Computed values

Task: estimate the r2SCAN on r2SCAN+rVV10 geometries result for the adsorbed product of the step O-H* + GaEt3 → O-GaEt2* + C2H6 on OH-terminated m-HfO2(-111) (terminal OH: 2.3 nm⁻², bridging OH: 2.3 nm⁻²) (0.76 nm⁻² coverage) (remark: the product may have lower forms).
Answer: adsorption-induced vacuum level shift ΔE_vac (relative to the surface without adsorbate) -0.18 eV